First-principles data

cobalt distannide (CoSn2) [I4/mcm], titanium on the tin site (TiSn), 1 out of 16 by PBEsol => substitutional energy -0.46 eV
CaV2O5 [Pmmn], N substituting for O (next to 1 V), 1 in 20 by r²SCAN (remark: not the ground state) => substitutional energy 3.27 eV
ε-Fe2N-type ditungsten carbide, antimony on the tungsten site (SbW), 1 out of 18 by MS0 (remark: doubtful: it includes the strain energy of another functional's geometry) => substitutional energy 3.92 eV
Zr8Al4CN3 [P-3m1], Pb substituting for Al (site 2 of 2), 1 in 12 by PBEsol => substitutional energy 0.18 eV
cadmium oxide (CdO) [R3m], fluorine on the oxygen site (FO) (site 1 of 3), 1 out of 12 by SevenNet-0+D3(BJ) (machine-learned potential) => substitutional energy -1.20 eV
HfPdCuIn [F-43m], gold on the palladium site (AuPd), 1 out of 8 by MACE-MPA-0 (machine-learned potential) => substitutional energy 0.67 eV
orthorhombic AgCNS [Pnnm], tellurium on the silver site (TeAg), 1 out of 8 by PBEsol => substitutional energy 1.45 eV
HfPdIn2 [P4/mmm], Ge substituting for In, 1 in 16 by PBEsol => substitutional energy 0.09 eV
ordered TaAs0.4P0.6 [P-6m2], boron on the phosphorus site (BP) (site 2 of 2), 1 out of 9 by PET-OMat-S (machine-learned potential) => substitutional energy 2.01 eV
Ca2VIr3 [P6_3/mmc], titanium on the vanadium site (Ti(V)), 1 out of 6 by vdW-DF-C09 (remark: doubtful: it includes the strain energy of another functional's geometry) => substitutional energy -0.77 eV
Ru3CoRh2Al6 [Cmmm], nickel on the cobalt site (NiCo), 1 out of 4 by HSE06 => substitutional energy -0.85 eV
chalcopyrite cadmium germanium phosphide, bismuth on the phosphorus site (BiP), 1 out of 16 by SCAN+rVV10 (remark: doubtful: it includes the strain energy of another functional's geometry) => substitutional energy 1.21 eV